Computed values

We ran a mean-field microkinetic model on optB88-vdW//rev-vdW-DF2 (worse than guessing on published processes) on thermal ALD of Ru on Ru(0001) from Ru(C6H6)(tmm), then O2, then H2 (doses: 10 Pa for 2 s then 100 Pa for 10 s then 100 Pa for 10 s, with 5 s purges, tmm: trimethylenemethane) (remark: this model missed its lab check; the model has no sink for the precursor's carbon, so any that stays limits growth; no growth of Ru, with solid RuO2 favoured; that may be false, as this functional puts deposition too far uphill; the lack of growth may be false, as a ligand can't leave in the model) and found that its net Ru growth per cycle (100 °C) is 0.00 atoms/nm².